| Formula | Symmetry | Case | Functional | Work function φ [eV] |
|---|---|---|---|---|
| FeCo(010) | P2_1/m | 11.8 Å thick | AM05 | 4.7 |